Simulation summary

Q: What does Meep, on r2SCAN with the gap of HSE06 give for TaVIr2Si2 [P-4m2]?
A: The wire-grid polarizer extinction ratio at 365 nm is 48.7 dB and the TM transmittance of the wire-grid polarizer at 365 nm is 60 %.

Task: estimate the Meep, on r2SCAN with the gap of HSE06 result for ZnSiSb2 [I-42d].
Answer: wire-grid polarizer extinction ratio at 365 nm 44.0 dB and TM transmittance of the wire-grid polarizer at 365 nm 59 %

Q: What does Meep, on r2SCAN give for Y3InBi4 [Pm-3m]?
A: The wire-grid polarizer extinction ratio at 365 nm is 26.3 dB and the TM transmittance of the wire-grid polarizer at 365 nm is 65 %.

Q: What does Meep, on r2SCAN+U give for MnRhO4 [P21/c]?
A: The wire-grid polarizer extinction ratio at 365 nm is 20.0 dB and the TM transmittance of the wire-grid polarizer at 365 nm is 69 %.